{"formula": "Br₃NaSr", "sg": "R3̄", "xc": "G₀W₀@r2SCAN, before the exciton", "theoretical fundamental gap from G0W0 without electron–hole interaction [eV]": 7.30}
{"formula": "Rb2Mg2AsP", "sg": "P4mm", "xc": "G₀W₀@r2SCAN, before the exciton", "theoretical fundamental gap from G0W0 without electron–hole interaction [eV]": 2.62}
{"formula": "BeSiO3", "sg": "Ibam", "xc": "G₀W₀@r2SCAN, before the exciton", "theoretical fundamental gap from G0W0 without electron–hole interaction [eV]": 9.29}
{"formula": "LiClO₄ (lithium perchlorate)", "sg": "Pnma", "xc": "G₀W₀@r2SCAN, before the exciton", "theoretical fundamental gap from G0W0 without electron–hole interaction [eV]": 10.50}
{"formula": "InLiSe₄Zn₂", "sg": "P4̄2m", "xc": "G₀W₀@r2SCAN, before the exciton", "theoretical fundamental gap from G0W0 without electron–hole interaction [eV]": 2.59}
{"formula": "Al₂MgO₆Ti", "sg": "R3", "xc": "G₀W₀@r2SCAN, before the exciton", "theoretical fundamental gap from G0W0 without electron–hole interaction [eV]": 6.22}
{"formula": "AsBaHMg", "sg": "P31m", "xc": "G₀W₀@r2SCAN, before the exciton", "theoretical fundamental gap from G0W0 without electron–hole interaction [eV]": 2.59}
{"formula": "Ba₂O₆SnZr", "sg": "P4/mmm", "xc": "G₀W₀@r2SCAN, before the exciton", "theoretical fundamental gap from G0W0 without electron–hole interaction [eV]": 4.35}
{"formula": "Tl3BSe3", "sg": "P21/m", "xc": "G₀W₀@r2SCAN, before the exciton", "theoretical fundamental gap from G0W0 without electron–hole interaction [eV]": 1.95}
{"formula": "CaH₄Na₂", "sg": "Cmmm", "xc": "G₀W₀@r2SCAN, before the exciton", "theoretical fundamental gap from G0W0 without electron–hole interaction [eV]": 3.80}
{"formula": "Cs₃S₄Ta", "sg": "I4̄3m", "xc": "G₀W₀@r2SCAN, before the exciton", "theoretical fundamental gap from G0W0 without electron–hole interaction [eV]": 4.67}
{"formula": "KSnCl3", "sg": "Pnma", "xc": "G₀W₀@r2SCAN, before the exciton", "theoretical fundamental gap from G0W0 without electron–hole interaction [eV]": 3.30}
{"formula": "NaHS (sodium sulfhydrate)", "sg": "P2₁/m", "xc": "G₀W₀@r2SCAN, before the exciton", "theoretical fundamental gap from G0W0 without electron–hole interaction [eV]": 5.86}
{"formula": "B₂GaLiO₅", "sg": "Pna2₁", "xc": "G₀W₀@r2SCAN, before the exciton", "theoretical fundamental gap from G0W0 without electron–hole interaction [eV]": 8.27}
{"formula": "geikielite (magnesium titanium trioxide)", "sg": "R3̄", "xc": "G₀W₀@r2SCAN, before the exciton", "theoretical fundamental gap from G0W0 without electron–hole interaction [eV]": 5.91}
{"formula": "Br₅Cs₂Sc", "sg": "Cmcm", "xc": "G₀W₀@r2SCAN, before the exciton", "theoretical fundamental gap from G0W0 without electron–hole interaction [eV]": 5.91}
{"formula": "SrBi2O6", "sg": "P-31m", "xc": "G₀W₀@r2SCAN, before the exciton", "theoretical fundamental gap from G0W0 without electron–hole interaction [eV]": 3.12}
{"formula": "KMgCl₃ (potassium magnesium trichloride)", "sg": "Pnma", "xc": "G₀W₀@r2SCAN, before the exciton", "theoretical fundamental gap from G0W0 without electron–hole interaction [eV]": 8.19}